Calculated properties

At the PBEsol level, the band of the O-H stretch of weakly hydrogen-bonded OH bonded to Si (the lower in wavenumber of 2 such; one mode per cell) at the reacting site before the step O-HfI3* + H2O → O-HfI2(OH)* + HI (earlier: HfI4 binds at O-H and loses I as HI) on low-cristobalite SiO₂(101) (single-silanol coverage: 4.9 nm⁻²) (1.6 nm² surface cell) (remark: not checked against measurements) shows an integrated IR absorption intensity per cell, polarised along the surface normal of 230 km/mol.